Compound & Space group & Case & Functional & Remark & Result \\
\hline
Ba$_{3}$FeO$_{4}$ & R-3c, no. 167 & neutral O vacancy (next to 1 Fe), 32-atom cell & r2SCAN+rVV10 & - & net spin magnetisation per cell 14 μB; largest single-site spin moment (m$_{max}$) 3.204 μB \\
In$_{4}$Al$_{2}$P$_{3}$As$_{3}$ & Pmm2, no. 25 & neutral As vacancy (site 1 of 3), 24-atom cell, from the pure elements & HSE06 & doubtful: it includes the strain energy of another functional's geometry & formation energy E$_{f}$ 3.62 eV \\
ScCoAl$_{5}$ & P4/mmm, no. 123 & Mn incorporated on the Co sublattice, 1 in 4 & r2SCAN & - & near-Fermi-level density of states (DOS, window half-width ≈ 0.4 eV) 0.371 states/eV per atom \\
Pb$_{5}$SnTe$_{6}$ & P2/m, no. 10 & S incorporated on the Te sublattice (site 2 of 4), 1 in 12 & PET-OMat-S (machine-learned potential) & - & substitution energy E$_{sub}$ -0.12 eV \\
ScIn2Ga2N5 & Cm & neutral In-on-Ga antisite (site 2 of 2), 30-atom cell & r2SCAN & - & average nearest-neighbor outward relaxation at the defect site 0.166 angstrom; largest host-atom relaxation distance 0.186 angstrom \\
Ni$_{6}$Ge$_{2}$Si(10-10) & P-62m, no. 189 & 22.2 Å film & LDA & doubtful: it includes the strain energy of another functional's geometry & E$_{surf}$ 2.24 J/m^2 \\
In$_{2}$Ga$_{3}$P$_{3}$S$_{3}$ & Pm, no. 6 & - & r2SCAN & - & cell parameter a 3.900 angstrom; lattice parameter b 11.93 angstrom; lattice parameter c 5.483 angstrom \\
Ti$_{2}$ZrMoSe$_{6}$S$_{2}$ & C2, no. 5 & - & HSE06 & - & near-Fermi-level density of states (DOS, window half-width ≈ 0.4 eV) 0.186 states/eV per atom; near-E$_{F}$ spin polarization 72.00 %; largest single-site spin moment (m$_{max}$) 1.645 μB \\